First-principles data

second transition state in the aqueous cleavage of the Si-As bond of SiH2(OH)-AsH2 (a cluster model of arsenic-doped silicon) by HF2⁻ with NH4⁺, 3 further explicit waters, etchant at 1 mol/L, its parts already together, associative path; at this point: Si-As breaks and H transfer by B3LYP-D4/C-PCM -> Si-As distance (bond to the leaving group) 2.848 Å, magnitude of the imaginary frequency 427 cm-1
third transition state in the aqueous cleavage of the Si-As bond of SiF3-AsH2 (a cluster model of arsenic-doped silicon) by OH⁻, 3 further explicit waters, etchant at 1 mol/L, associative path; at this point: H transfer by B3LYP-D4/C-PCM -> Si-As distance (bond to the leaving group) 4.249 Å, magnitude of the imaginary frequency 335 cm-1